Calculated properties

At the PBEsol on HSE06 geometries level, tungsten replacing zirconium in monoclinic ZrO2 (charge -1, spin 3/2, about C1 symmetry, nucleus: Zr with 7 O at 2.05 to 2.27 Å, 3.18 Å from the atom with the most spin) (remark: hardly checked against measurements for such a metal; the isotropic part is numerically unsure by about 3 MHz; the isotropic part lacks core polarization) shows an isotropic ⁹¹Zr hyperfine coupling a of -4.10 MHz.
At the DD-PBE0 on HSE06 geometries level, W on Hf's site next to Y on Hf's site in HfZrO4 [Pc] (polar orthorhombic phase, Hf and Zr in alternate (001) planes, charge 0, spin 1/2, about C1 symmetry, nucleus: Zr with 7 O at 2.03 to 2.27 Å, 3.49 Å from the atom with the most spin) (remark: hardly checked against measurements for such a metal; the isotropic part is numerically unsure by about 3 MHz; the isotropic part lacks core polarization) shows an isotropic ⁹¹Zr hyperfine coupling a of -8.03 MHz.